Task: estimate the MVS result for YMn2SnSi (I4mm, no. 107).
Answer: net spin moment 0.00 Bohr magnetons per atom